DFT results

1. Y15MoO18(O2)7 [Cm], (120) surface: r²SCAN (remark: may be polar) surface energy 0.8 J/m²
2. (10$\bar{3}$)-oriented Na$_2$TaNiSe$_4$ surface [C2/c]: r2SCAN+rVV10 surface energy 0.3 J/m²
3. Sc6Ru7Al16 [Fm-3m], (110) surface: PBEsol surface energy 1.9 J/m²
4. (101)-oriented CuHg$_2$BSe$_4$ surface [I$\bar{4}$2m]: r2SCAN+rVV10 surface energy 0.4 J/m²
5. Pb18TiGeO22 [I4], (112) surface: r2SCAN+rVV10 (remark: may be polar) surface energy 0.6 J/m²
6. BiNiSe [P213], (110) surface, no spin: RPBE surface energy 0.3 J/m²
7. Mg2SnSiN4 [I-42m], (110) surface: r²SCAN (remark: may be polar) surface energy 2.3 J/m²
8. (131)-oriented Ti$_2$PtAl$_3$ surface [Cmmm]: r²SCAN surface energy 1.8 J/m²